Calculated properties

FeN₂Re (P6₃/mmc) / r²SCAN / density: 11.33 g/cm³ / energy of cohesion: 5.30 eV atom⁻¹ / N(EF): 0.433 per eV per atom
chromium(III) fluoride (I4₁32) / r2SCAN+U+rVV10 / density: 2.52 g/cm³ / energy relative to competing phases: 134 meV/atom; vs expt.: CrF3 (R-3c): density = 3.78 g/cm³
RbCrCl4 (P4/mmm) / r2SCAN+U / density: 2.68 g/cm³ / energy relative to competing phases: 174 meV/atom
CsF₆V₂ (P6₃/mmc) / r2SCAN+U / density: 3.86 g/cm³
O₃RaTi (R3m) / r²SCAN / density: 7.69 g/cm³ / energy relative to competing phases: -17 meV/atom / energy of cohesion: 6.22 eV atom⁻¹
Co2V2O7 (C2/m) / GGA-PBE / density: 4.13 g/cm³ / energy relative to competing phases: 58 meV/atom / energy of cohesion: 5.61 eV atom⁻¹
CdCsLuTe₃ (Cmcm) / r2SCAN+rVV10 / density: 6.16 g/cm³ / energy relative to competing phases: -13 meV/atom / energy of cohesion: 3.61 eV atom⁻¹; vs expt.: density = 6.106 g/cm³ (orthorhombic, calculated from X-ray cell)
MoFeB (Pnma) / r²SCAN / density: 8.57 g/cm³ / energy of cohesion: 5.83 eV atom⁻¹ / N(EF): 0.496 per eV per atom
AgBr₅Na₄ (I4/mmm) / r2SCAN+rVV10 / density: 3.98 g/cm³ / energy relative to competing phases: 4 meV/atom
Sr2Bi (I4/mmm) / r²SCAN / density: 5.38 g/cm³ / energy relative to competing phases: 24 meV/atom / energy of cohesion: 2.90 eV atom⁻¹ / N(EF): 0.30 per eV per atom; vs expt.: density = 5.75 g/cm³ (La2Sb type, X-ray diffraction)
Mg₆NiO₈ (Fm3̄m) / r2SCAN+U / density: 3.82 g/cm³
Br₂Cs₂I₅Tl₃ (P4/mmm) / r2SCAN+rVV10 / density: 5.17 g/cm³ / energy relative to competing phases: 30 meV/atom / energy of cohesion: 2.60 eV atom⁻¹
Cs₃Fe₄O₁₆P₄ (Pm) / r²SCAN / density: 3.49 g/cm³ / energy relative to competing phases: 25 meV/atom / energy of cohesion: 5.11 eV atom⁻¹ / N(EF): 0.45 per eV per atom
BaCu2Se2 (I4/mcm) / r2SCAN+rVV10 / density: 5.76 g/cm³ / energy relative to competing phases: 127 meV/atom / energy of cohesion: 4.11 eV atom⁻¹
cobalt orthosilicate (Pnma) / r2SCAN+U / density: 4.70 g/cm³ / energy relative to competing phases: -20 meV/atom; vs expt.: density = 4.63 g/cm³ (orthorhombic, 298 K)
sodium orthovanadate (Pmn2₁), no spin / r²SCAN / density: 2.60 g/cm³ / energy of cohesion: 4.75 eV atom⁻¹; vs expt.: Na3VO4 (cubic): density = 2.722 g/cm³
CsF₆RbZr (P6₃mc) / r²SCAN / density: 4.04 g/cm³ / energy relative to competing phases: 22 meV/atom / energy of cohesion: 5.04 eV atom⁻¹
CdTi (Pm3̄m), no spin / r²SCAN / density: 7.21 g/cm³ / energy of cohesion: 2.81 eV atom⁻¹ / N(EF): 0.27 per eV per atom
rubidium tetrafluoroferrate(III) (P4/mmm) / r2SCAN+U / density: 3.71 g/cm³ / energy relative to competing phases: 14 meV/atom
I₄KTh (C2/c) / r2SCAN+rVV10 / density: 5.42 g/cm³ / energy relative to competing phases: -41 meV/atom / energy of cohesion: 3.70 eV atom⁻¹ / N(EF): 0.13 per eV per atom
AlO₆SbSr₂ (I4/mmm) / r²SCAN / density: 5.92 g/cm³ / energy relative to competing phases: 16 meV/atom / energy of cohesion: 5.45 eV atom⁻¹
CuLa₂O₆Ti (P1̄) / r²SCAN / density: 6.52 g/cm³ / energy relative to competing phases: 21 meV/atom / energy of cohesion: 6.42 eV atom⁻¹
gamma-manganese oxyhydroxide (P2₁/c) / r2SCAN+U+rVV10 / density: 4.34 g/cm³ / energy relative to competing phases: -26 meV/atom; vs expt.: density = 4.33 g/cm³ (manganite, from specific gravity)
orthorhombic lanthanum manganite / r2SCAN+U / density: 6.62 g/cm³ / N(EF): 0.09 per eV per atom; vs expt.: density = 6.84 g/cm³
AuO₂Rb (Cmcm) / r²SCAN / density: 6.03 g/cm³ / energy of cohesion: 3.35 eV atom⁻¹; vs expt.: density = 6.2 g/cm³ (KCuO2 type, X-ray diffraction)
Li3PS4 (I-42m) / r²SCAN / density: 1.91 g/cm³ / energy relative to competing phases: 10 meV/atom / energy of cohesion: 3.56 eV atom⁻¹
Ra3CoO5 (I4/mcm) / r2SCAN+U / density: 8.10 g/cm³
CrVO4-type thallium(III) phosphate / GGA-PBEsol / density: 6.29 g/cm³
Fe₂Ga₂Mn₃ (I4/mmm) / r²SCAN / density: 7.39 g/cm³ / energy of cohesion: 3.60 eV atom⁻¹ / N(EF): 0.441 per eV per atom
BaPt2Ge2 (P4/nmm) / GGA-PBE / density: 10.46 g/cm³ / energy of cohesion: 4.84 eV atom⁻¹ / N(EF): 0.50 per eV per atom
O₂TlY (P6₃/mmc) / GGA-PBE / density: 7.83 g/cm³ / energy relative to competing phases: 93 meV/atom / energy of cohesion: 5.46 eV atom⁻¹
TiVIn2 (P4/mmm) / r²SCAN / density: 7.28 g/cm³ / energy relative to competing phases: 50 meV/atom / energy of cohesion: 3.68 eV atom⁻¹ / N(EF): 0.55 per eV per atom